{"compound": "gaseous MgI2", "system": "name: magnesium diiodide", "method": "ωB97M-V without VV10//ωB97X-D3(BJ)", "remark": "not checked against measurements", "mean static electronic polarizability [Å³]": 14.3}
{"compound": "gaseous ZrCl3(NEtMe)", "system": "name: trichloro(ethylmethylamido)zirconium", "method": "ωB97M-V without VV10//ωB97X-D3(BJ)", "remark": "not checked against measurements", "mean static electronic polarizability [Å³]": 19.3}
{"compound": "gaseous Cu(NHMe)", "system": "name: (methylamido)copper", "method": "ωB97M-V without VV10//ωB97X-D3(BJ)", "remark": "not checked against measurements", "mean static electronic polarizability [Å³]": 8.03}
{"compound": "gaseous GeCl2(NMe2)", "system": "name: dichloro(dimethylamido)germanium", "method": "ωB97M-V without VV10//ωB97X-D3(BJ)", "remark": "not checked against measurements", "mean static electronic polarizability [Å³]": 15.3}
{"compound": "gaseous MgCl(NMe2)", "system": "name: chloro(dimethylamido)magnesium", "method": "ωB97M-V without VV10//ωB97X-D3(BJ)", "remark": "not checked against measurements", "mean static electronic polarizability [Å³]": 10.8}
{"compound": "gaseous MoMe5", "system": "name: pentamethylmolybdenum", "method": "ωB97M-V without VV10//ωB97X-D3(BJ)", "remark": "not checked against measurements", "mean static electronic polarizability [Å³]": 17.7}
{"compound": "gaseous InCl(OtBu)", "system": "name: (tert-butoxo)chloroindium", "method": "ωB97M-V without VV10//ωB97X-D3(BJ)", "remark": "not checked against measurements", "mean static electronic polarizability [Å³]": 17.1}
{"compound": "gaseous SnH3(NCO)", "system": "name: trihydrido(isocyanato)tin", "method": "ωB97M-V without VV10//ωB97X-D3(BJ)", "remark": "not checked against measurements", "mean static electronic polarizability [Å³]": 8.91}